Simulation summary

crystal; symmetry; system; functional; remark; result
Sr5Ga2 (001); #15; 4.0 Å slab; DFT (LDA); -; density of states within about 0.2 eV of the Fermi energy 1.450 states/eV per atom
In6P3AsSb2; #6; Se-for-P substitution (site 2 of 3), substitution level 1/6; hybrid DFT (HSE06); doubtful: it includes the strain energy of another functional's geometry; substitution energy -0.04 eV
Mg3CdZn2S6; #8; neutral antisite Zn on the Mg sublattice (site 3 of 3), periodic cell with 36 atoms; hybrid DFT (HSE06); -; "theoretical width of the largest electronic gap close to E_F 3.287 eV; theoretical ε(lowest unoccupied) − ε(highest occupied) 3.287 eV"
In3Ga4P3As4; #160; Ge-for-In substitution (next to 4 As), substitution level 1/9; DFT (r2SCAN); -; "unit cell dimension a 4.073 Å; unit cell dimension c 70.03 Å; mean dopant–neighbour distance over the 4 closest atoms 2.460 Å; atomic volume change ΔΩ/Ω_0 -0.343 %"
LuAuSi (11-20); #187; 8.5 Å slab; r2SCAN+SOC; doubtful: it includes the strain energy of another functional's geometry; E_surf 1.59 J m⁻²
ordered Ga0.5Al0.5P; #5; neutral antisite P on the Ga sublattice (site 1 of 4), pure-element reservoirs, 32-atom supercell; r2SCAN+D3(BJ); -; ΔE_f 3.06 eV
Ge2SnF8; #12; atomically thin sheet, 3 monolayers; r2SCAN+rVV10; -; conduction-band effective mass 1.08 m_0
TiVO4; #119; -; HLE17; -; total magnetic moment per atom 0.17 μB per atom
Hf4TaSe10; #2; Nb-for-Hf substitution (site 1 of 2), substitution level 1/8; HSE06+D3(BJ); doubtful: it includes the strain energy of another functional's geometry; substitution energy 2.24 eV
In2GaAl3Sb6; #1; Ge-for-Al substitution (site 1 of 2), substitution level 1/9; DFT (r2SCAN); doubtful; substitution energy 1.41 eV
SrAuCuGe2 (100); #119; 4.3 Å slab; hybrid DFT (HSE06); -; density of states within about 0.2 eV of the Fermi energy 0.542 states/eV per atom
MnNi4Ge (100); #12; 11.2 Å slab; DFT-PBEsol; -; total magnetic moment per atom 0.64 μB per atom